Calculated properties

## Na2ZrTeO6 (P2_1/c, monoclinic)
HSE06 results
calculated direct band gap: 4.72 eV
ρ_calc: 5.05 g/cm³
E_compound − E_competing phases: -22 meV per atom

## Ba2ZnP2 (Ibam)
HSE06 results
calculated direct band gap: 1.43 eV
calculated E_g (with SOC): 1.26 eV

## Sr3SnO4 (Pca21)
r2SCAN results
calculated direct band gap: 2.98 eV

## Sr2Sn (Pnma, orthorhombic)
HSE06 results
calculated direct band gap: 0.59 eV